DFT results

According to transition-state theory on HSE06-D3(BJ)//r2SCAN+rVV10, the reaction [C4H10O2Si]H* + MoCl5 → [C4H10O2Si]MoCl4* + HCl at a full inhibitor layer of butyltrihydroxysilane (bound by Si(nBu)(OH)3 + H* → SiC4H11O2* + H2O; 2.8 per nm²), less one molecule per cell, on amorphous SiO₂ film surface with an areal OH density of 4.1/nm² (1.45 nm² periodic slab, gas held at 10 Pa) (remark: not checked against measurements; an unconfirmed saddle; one patch of a glass that a learned potential made; the slab has a lower form; with estimated vibrations) has a Arrhenius activation energy of the reaction from the adsorbed state (400 °C) of 1.16 eV, a log10 of the rate constant of the reaction from the adsorbed state in s⁻¹ (400 °C) of 5.9 and a log10 of the reaction probability per collision (400 °C) of -2.2. At the LAK on r2SCAN geometries level, interstitial H (charge 0; as H on metal; nearest metals In at 2.3 Å, Ga at 3.1 Å, In at 3.1 Å, Zn at 3.2 Å and In at 3.2 Å) in low-density a-InGaZnO₄ (ρ = 5.24 g/cm³) (remark: not checked against measurements; a learned potential made the glass; this form is never the stable one in HSE06) shows a standard deviation of the whole ESR pattern from In, Ga and H hyperfine splittings of 34.9 mT, a standard deviation of the whole ESR pattern from In, Ga and H hyperfine splittings (without the nucleus that adds most) of 22.8 mT and a participation ratio of the spin (as a share of a cell of about 170 atoms) of 0.019. According to RPBE on rescaled r2SCAN geometries, a freestanding [110]-oriented nanowire, 1.15 nm in diameter, of copper [Fm-3m] (23 atoms per period) (remark: not checked against measurements) has an excess energy over the bulk crystal (0 K) of 0.324 eV/atom and an excess energy per nominal surface area (0 K) of 1.24 J/m². At the scalar-relativistic CCSD(T) level, the isolated neutral Zn–Br diatomic system (energies in the center-of-mass system, classical scattering by the repulsive branch of the lowest state identified) (remark: not checked against measurements) shows a momentum-transfer cross section (at 100 eV) of 3.80 Å², a momentum-transfer cross section (at 300 eV) of 2.38 Å², a momentum-transfer cross section (at 1000 eV) of 1.35 Å² and a momentum-transfer cross section (at 3000 eV) of 0.695 Å². According to PBEsol, rutile TiO₂ with 2 Ti replaced by Sc and 1 oxygen vacancy in a supercell of 8 formula units (lowest arrangement found, (110) film clamped to the lattice of RuO2, space group Imm2) (remark: not checked against measurements; for one orientation of the dopants) has a lowest zone-center optical phonon (23-atom cell, no LO-TO splitting) of 56 cm-1 and a highest zone-center optical phonon (23-atom cell, no LO-TO splitting) of 858 cm-1. At the PBEsol ΔSCF on r2SCAN+rVV10 geometries level, an O atom (in ClMoO2; bonded to Mo, and to Ti of the surface) of the adsorbed product of the step MoO2Cl2 → MoO2Cl* + Cl* on clean rutile TiO₂(110) surface (0.87 nm⁻² coverage) (remark: not checked against measurements; the product may have lower forms) shows a core-level O 1s binding-energy shift (relative to O bonded to Mo in gaseous MoO2Cl2) of -2.15 eV. At the transition-state theory with Eckart tunneling on PW6B95-D3(BJ)//ωB97X-D3(BJ) level, the gas-phase reaction Ru(C2H5)Cp(CO)2 + Si(NH2)4 → Ru(NH2)Cp(CO)2 + Si(NH2)3(CH2CH3) (second reactant: a molecular model of an amino group; surface modeled: silicon nitride) (remark: not checked against measurements; another of the model's groups binds in the highest saddle, which may lie too low; part of the path wasn't followed, so the barrier may be higher) shows a log10 of the rate constant in cm³ molecule⁻¹ s⁻¹ (100 °C, high-pressure limit) of -46.8, a log10 of the rate constant in cm³ molecule⁻¹ s⁻¹ (200 °C, high-pressure limit) of -40.5, a log10 of the rate constant in cm³ molecule⁻¹ s⁻¹ (300 °C, high-pressure limit) of -36.5 and a log10 of the rate constant in cm³ molecule⁻¹ s⁻¹ (400 °C, high-pressure limit) of -33.6. According to rev-vdW-DF2, CCHCH₂CCCHCHC* → CCH₂CHC* + CCHCHC* on Ru(0001) (remark: not checked against measurements) has a reaction energy (each species adsorbed separately) of -0.50 eV. At the r²SCAN level, migration of the hydrogen interstitial in Ti₂AlN [P6₃/mmc] (remark: not checked against measurements) shows a migration barrier for diffusion within the (001) plane (without zero-point energy) of 0.41 eV and a migration barrier for diffusion within the (001) plane (with zero-point energy) of 0.42 eV. At the ωB97M-V//ωB97X-D3(BJ) level, the dissociative attachment process e + ZrF₄(C₂H₄) → F⁻ + ZrF₃(C₂H₄) in the gas phase (remark: not checked against measurements) shows a thermochemical threshold energy at 0 K of 2.69 eV. At the LAK level, BaIr₂B₂ [I4/mmm] (r2SCAN-relaxed structure) shows a ballistic conductance per area (across the (001) plane) of 0.208 ×10¹⁵ S/m², a ballistic conductance per area (across the (100) plane) of 0.294 ×10¹⁵ S/m², a ballistic conductance per area (across the (110) plane) of 0.317 ×10¹⁵ S/m², a ballistic conductance per area (across the (101) plane) of 0.290 ×10¹⁵ S/m² and a ballistic conductance per area (across the (111) plane) of 0.313 ×10¹⁵ S/m². At the rev-vdW-DF2 level, SiH₃SiHSiH₃ on CsCl-type RuSi(110) terminated by both Ru and Si (remark: a bond is so stretched that an adsorbate may be little more than its pieces; some starts fell apart, so it may be short-lived) shows a net Bader charge on the adsorbate of 0.37 e, a work function change on adsorption (one adsorbate per 0.97 nm²) of -0.40 eV and a highest harmonic wavenumber of the adsorbate of 2111 cm-1.